First-principles data

Q: What does TASK give for GaN in P42/mnm (at 12 GPa)?
A: The calculated bandgap is 3.40 eV.
In experiments on GaN (cubic) at ambient pressure, the band gap is 3.28 eV (direct, extrapolated to 0 K).

Task: estimate the HSE12 result for ThCr2Si2-type Co2Si2Sr.
Answer: calculated bandgap 0.00 eV